We ran DFT (r2SCAN) on Nb_{Ga} in CuAu-I ordered InGaAs2 (ordered alloy, lowest-energy configuration for each charge state) (remark: not checked against measurements) and found that its (+/0) thermodynamic transition level above the valence band edge is 0.30 eV, its pressure coefficient of the (+1/0) transition level relative to the valence band maximum is -5 meV/GPa and its linear pressure coefficient of E_CBM − ε(+1/0) is 101 meV/GPa.